Crystal & Space group & Functional & Mean atomic volume [A^3/atom] \\
\hline
CoCu2Ga2 & I4/mmm & r2SCAN & 12 \\
MgHfAgB3 & R-3m & r2SCAN & 12 \\
SrAl2GeO6 & P312 & r2SCAN & 12 \\
BaCd2As2 & #62 & HSE06+D3 & 26 \\
NbVO5 & #9 & r2SCAN+U & 14 \\
Pt2Te & #194 & r2SCAN & 20 \\
NH4GeBO4 & Pna21 & r2SCAN & 8 \\
Li3LuAt6 & #149 & r2SCAN+rVV10 & 35 \\